Simulation summary

At the r2SCAN+rVV10 level, the band of the O-H stretch of hydrogen-bonded OH bonded to Si (mixed with the O-H stretch of hydrogen-bonded OH bonded to Ge; the lower in wavenumber of 2 such; one mode per cell) at the reacting site before the step Ge-O-H* + Hf(NMe2)4 → Ge-O-Hf(NMe2)3* + HNMe2 (earlier: GeCl4 binds at O-H and loses Cl as HCl, then H2O replaces the grafted group's Cl with OH, releasing HCl (three times)) on hydroxylated α-cristobalite SiO$_2$(101) (single silanols, 4.9 OH/nm²) (lateral cell size 1.6 nm²) (remark: such values missed their lab check in r2SCAN+rVV10) shows a harmonic wavenumber of 3441 cm-1 and a harmonic wavenumber with D in place of H of 2507 cm-1.